Simulation summary

amorphous In-Ga-Zn-O (In:Ga:Zn = 4:2:3), O atom (bonded to 4 In; 3.35 Å from the defect) at an O vacancy holding one H (charge -1; as H on metal; the missing O was bonded to 2 In and 2 Zn; nearest metals Zn at 1.8 Å, Zn at 1.9 Å, In at 2.1 Å, In at 2.5 Å and Zn at 3.6 Å) by r2SCAN (remark: such values missed their lab check; a learned potential made the glass; it may ionize in a larger cell; metals trap two of the electrons, and in HSE06 such forms are almost never as stable as charge +1) -> ¹⁷O quadrupolar coupling constant C_Q 3.03 MHz, quadrupolar asymmetry 0.44